With r2SCAN+rVV10, we obtain for the (10-14) surface of PbSnTe2 (space group R3m) (ending in Te over Pb, from the bulk band edges) an electron affinity (EA) of 3.70 eV. With DFT-HSE06, we obtain for the (101) surface of Ba3In2P4 (space group C2/c) (ending in In over P, from the bulk band edges) an electron affinity (EA) of 1.96 eV.